Calculated properties

ordinary Zr–O bond in the vicinity of the interface of amorphous ZrO2 on amorphous SiO2, 2.1 Å into the amorphous ZrO2 from interface 1, total charge 0, reaction: Zr-O + H2 → Zr-H + H-O; r2SCAN (remark: one path at one site in one model; not checked against measurements); energy of the initial state with respect to the neutral site plus free H2 -0.01 eV; ETS − E(site⁰) − E(H2, gas) 2.24 eV; ΔEFS vs. neutral site + H2(g) 1.91 eV
ordinary Ga–O bond in the vicinity of the interface of amorphous HfO2 on amorphous InGa3Zn2O8, 2.2 Å into the amorphous InGa3Zn2O8 from interface 1, total charge 0, reaction: Ga-O + H2 → Ga-H + H-O; r2SCAN+rVV10 (remark: one path at one site in one model; the bonds that change differ from those named; not checked against measurements); energy of the initial state with respect to the neutral site plus free H2 0.23 eV; ETS − E(site⁰) − E(H2, gas) 1.61 eV; ΔEFS vs. neutral site + H2(g) 0.22 eV
ordinary Hf–O bond in the vicinity of the interface of amorphous HfO2 on amorphous In3GaZn2O8, 1.7 Å into the amorphous HfO2 from interface 1, total charge 0, reaction: among the atoms of Hf-O + H2, a step that breaks Zn-O and H-H and forms In-H, Zn-O and O-H; r2SCAN+rVV10 (remark: one path at one site in one model; not checked against measurements); energy of the initial state with respect to the neutral site plus free H2 0.10 eV; ΔEFS vs. neutral site + H2(g) 0.00 eV
regular Si-N bond near the interface of nitrided SiO2 on the polar faces of 4H-SiC, 0.3 Å into the amorphous SiO2 from interface 1, the Si face, (0001), of 4H-SiC against nitrided SiO2, total charge 0, reaction: Si-N + H2 → Si-H + H-N; r2SCAN (remark: one path at one site in one model; not checked against measurements); energy of the initial state with respect to the neutral site plus free H2 0.58 eV; ΔEFS vs. neutral site + H2(g) 1.33 eV
ordinary Al–O bond in the vicinity of the interface of amorphous Al2O3 on amorphous In3GaZn2O8, 0.0 Å into the amorphous Al2O3 from interface 1, total charge 0, reaction: among the atoms of Al-O + H2, a step that breaks In-O, In-O, Zn-O, O-Al, O-Al, Al-O and H-H and forms Ga-H, Ga-O, In-H, Zn-O, Zn-O, O-Al, O-H and Al-O; HISS (remark: one path at one site in one model; may include a change elsewhere in the stack; not checked against measurements); energy of the initial state with respect to the neutral site plus free H2 0.72 eV; ΔEFS vs. neutral site + H2(g) 1.26 eV
an O vacancy near the interface of SiO2 on the polar faces of Al0.25Ga0.75N, 1.0 Å into the amorphous SiO2 from interface 1, the metal face, (0001), of Al0.25Ga0.75N against SiO2, total charge 0, reaction: the O vacancy + H2 → 2 H on its cations; HSE06 (remark: one path at one site in one model; the reactants have a lower arrangement; not checked against measurements); energy of the initial state with respect to the neutral site plus free H2 0.60 eV
oxygen vacancy (V_O) close to the interface between amorphous Al2O3 and amorphous InGa3Zn2O8, 1.2 Å into the amorphous Al2O3 from interface 1, total charge 0, reaction: the O vacancy + H2 → 2 H on its cations; r2SCAN+rVV10 (remark: one path at one site in one model; not checked against measurements); energy of the initial state with respect to the neutral site plus free H2 0.55 eV; ETS − E(site⁰) − E(H2, gas) 1.10 eV
an O vacancy near the interface of amorphous Al2O3 on amorphous InGaZn4O7, 0.2 Å into the amorphous InGaZn4O7 from interface 2, total charge 0, reaction: the O vacancy + H2 → 2 H on its cations; HISS (remark: one path at one site in one model; an end point may not be fully relaxed; not checked against measurements); energy of the initial state with respect to the neutral site plus free H2 0.31 eV; ETS − E(site⁰) − E(H2, gas) 1.14 eV
an O vacancy near the interface of nitrided SiO2 on Si(001), 0.2 Å into the amorphous SiO2 from interface 1, total charge 0, reaction: Si-Si + H2 → Si-H + H-Si; RPBE (remark: one path at one site in one model; an end point may not be fully relaxed; not checked against measurements); energy of the initial state with respect to the neutral site plus free H2 0.96 eV; ETS − E(site⁰) − E(H2, gas) 2.35 eV; ΔEFS vs. neutral site + H2(g) 0.77 eV
oxygen vacancy (V_O) close to the interface between amorphous La2O3 and amorphous SiO2, 1.8 Å into the amorphous La2O3 from interface 1, total charge 0, reaction: the O vacancy + H2 → 2 H on its cations; r2SCAN+rVV10 (remark: one path at one site in one model; a lower spin state wasn't relaxed; not checked against measurements); energy of the initial state with respect to the neutral site plus free H2 -0.11 eV; ETS − E(site⁰) − E(H2, gas) 0.08 eV
oxygen vacancy (V_O) close to the interface between amorphous SiO2 and amorphous InGaZnO4, 5.5 Å into the amorphous SiO2 from interface 1, total charge 0, reaction: Si-Si + H2 → Si-H + H-Si; r2SCAN+rVV10 (remark: one path at one site in one model; may include a change elsewhere in the stack; not checked against measurements); energy of the initial state with respect to the neutral site plus free H2 -0.14 eV; ETS − E(site⁰) − E(H2, gas) 2.08 eV; ΔEFS vs. neutral site + H2(g) -0.58 eV
ordinary In–O bond in the vicinity of the interface of amorphous HfO2 on amorphous In2O3, 0.5 Å into the amorphous In2O3 from interface 1, total charge 0, reaction: among the atoms of In-O + H2, a step that breaks In-O, In-O, In-O, In-O, In-O, In-O and H-H and forms In-O, In-O, In-O, In-H, In-H, In-O, In-O, In-O and O-H; r2SCAN+rVV10 (remark: one path at one site in one model; not checked against measurements); energy of the initial state with respect to the neutral site plus free H2 0.98 eV; ΔEFS vs. neutral site + H2(g) 0.32 eV